Formula	Space group	System	Functional	Result	experiment
cubic tungsten trioxide	-	F$_\text{O}$, 1 in 24	DFT-PBEsol	lattice constant a 3.812 Å; mean distance from the doped site to its 2 nearest neighbours 1.997 Å; change in volume per atom 0.325 %	-
Cd$_{5}$Se$_{2}$Te$_{3}$	Cm, #8	In$_\text{Cd}$ (site 3 of 5), 1 in 15	DFT-r2SCAN	lattice constant a 7.852 Å; lattice constant b 4.533 Å; lattice constant c 18.72 Å; mean distance from the doped site to its 4 nearest neighbours 2.881 Å; change in volume per atom 1.075 %	-
NiCu	-	(001) thin film, about 8 Å thick ({311} on the underlying cubic axes)	DFT (LDA)	lattice constant a 2.454 Å; lattice constant b 8.115 Å; mean distance to the nearest neighbour 2.401 Å; height between the outermost atoms 7.203 Å	-
Zn$_{2}$TeSe	P$\bar{4}$m2, #115	S$_\text{Te}$, 1 in 8	DFT-PBE	lattice constant a 4.184 Å; lattice constant c 5.903 Å; mean distance from the doped site to its 4 nearest neighbours 2.400 Å; change in volume per atom -2.373 %	-
NaBiSn$_{2}$O$_{6}$	R3, #146	-	DFT-PBEsol	lattice constant a 5.668 Å; lattice constant c 14.03 Å	-
anatase-type zirconia	-	-	DFT (LDA)	lattice constant a 3.950 Å; lattice constant c 10.54 Å; density 4.975 g/cm³; mean distance to the nearest neighbour 2.041 Å; shortest distance between two atoms 2.041 Å	ZrO2 (phase not stated): density = 6.1 g/cm³ (ceramic, approximate value)
AlN	F-43m	Cd substituting for Al, 1 in 27	DFT-PBE	lattice constant a 4.431 Å; mean distance from the doped site to its 4 nearest neighbours 2.168 Å; change in volume per atom 1.700 %	-
AgCu$_{8}$N$_{3}$	Cmmm, #65	Pb$_\text{Cu}$ (site 1 of 3), 1 in 16	DFT-PBEsol	lattice constant a 5.432 Å; lattice constant b 16.47 Å; lattice constant c 3.952 Å; mean distance from the doped site to its 2 nearest neighbours 2.582 Å; change in volume per atom 4.814 %	-
Ge$_{2}$As$_{2}$Te$_{5}$	P$\bar{3}$m1, #164	P$_\text{Ge}$, 1 in 8	rev-vdW-DF2	lattice constant a 4.142 Å; lattice constant c 16.55 Å; mean distance from the doped site to its 6 nearest neighbours 2.889 Å; change in volume per atom -1.028 %	-
4H-zinc sulfide	P6$_{3}$mc, #186	P$_\text{S}$ (site 2 of 2), 1 in 16	DFT-PBEsol	lattice constant a 3.777 Å; lattice constant c 12.48 Å; mean distance from the doped site to its 4 nearest neighbours 2.304 Å; change in volume per atom -0.006 %	-
mercury sulfide	P6$_{3}$mc, #186	-	DFT-PBEsol	lattice constant a 4.161 Å; lattice constant c 20.37 Å; density 7.587 g/cm³; mean distance to the nearest neighbour 2.546 Å; shortest distance between two atoms 2.546 Å	HgS (phase not stated): density = 7.73 g/cm³
Bi$_{3}$Se$_{4}$	R$\bar{3}$m, #166	-	PBE+D3(BJ)	lattice constant a 4.322 Å; lattice constant c 36.76 Å	a = 4.29, c = 41.1 Å